First-principles data

According to PBEsol, tetragonal In2GeTe [I-42d] (+1.6% biaxial strain in the (001) plane, other dimensions held) has a computed bandgap of 0.00 eV.
According to r²SCAN, triclinic CuAuCdGeS3Te [P1] (remark: doubtful: two programs disagree under PBEsol) has a computed bandgap of 0.55 eV.
According to DD-PBE0, orthorhombic BeCdZn2Se4 [Pmm2] has a computed bandgap of 2.44 eV.
According to HSE06, orthorhombic silver aluminium telluride (AgAlTe2) [Pmn21] (+1.6% biaxial strain in the (100) plane, other dimensions held) has a computed bandgap of 0.58 eV. As measured, unstrained AgAlTe2 (chalcopyrite, I-42d) has a band gap of 2.27 eV (direct).
At the evGW@r2SCAN level, tetragonal KLi2F3 [I4/mmm] shows a computed bandgap of 12.77 eV.
According to LDA, Cr3Si-type Ti3Pt (at 4.5 GPa) has a computed bandgap of 0.00 eV. Experiment gives Ti3Pt (A15, Pm-3n) at ambient pressure a band gap of 0 eV (a metal, no gap).
According to PBEsol, hexagonal IrSb [P63/mmc] has a computed bandgap of 0.00 eV.
According to PBEsol, Heusler ScCo2Sn (+1.5% biaxial strain in the (001) plane) has a computed bandgap of 0.00 eV.
At the PBEsol level, monoclinic ZnPb2SnTe4 [P2/m] shows a computed bandgap of 0.00 eV.
According to r²SCAN, rhombohedral Ga2Al3PBi4 [R3m] (on the lattice of Ga2Al3PSb4) has a computed bandgap of 0.00 eV.
According to HSE12s, V2ZnN [R-3m] (on the lattice of Ti2ZnN) has a computed bandgap of 0.00 eV.
At the HSE06 level, beta-molybdenum digermanide [I4/mmm] (-3.6% uniaxial strain along [100]) shows a computed bandgap of 0.00 eV. As measured, unstrained MoGe2 (phase not stated) has a band gap of 0 eV (metallic, no gap).